First-principles data

r2SCAN+rVV10 gives ReYNSeF2 (space group C2/m) a heat of formation of -2.3 eV per atom.
DFT-r2SCAN gives a Ti4O5(001) slab (space group I4/m) a WF of 2.0 eV.